Calculated properties

## perfect crystal of hcp Ru, stretched perpendicular to the (10-13) plane at 0 K, zero lateral and shear strain, smallest unit cell, which cannot slip, positive values tensile
RPBE results
normal stress at 13.5% strain: 34.1 GPa
normal stress at 15% strain: 32.5 GPa
normal stress at 18% strain: 30.5 GPa
normal stress at 21% strain: 29.2 GPa